Computed values

r2SCAN predicts that trigonal NaLiNb2Se4 in P-3m1 has a calculated smallest direct gap of 1.368 eV.

PBEsol+D3 predicts that a (0001) slab of alpha-gallium oxide in R-3c (4.5 Å thick layer) has a calculated smallest direct gap of 2.380 eV. Experimentally, bulk Ga2O3 (α (corundum), R-3c) has a smallest direct gap of 5.3 eV.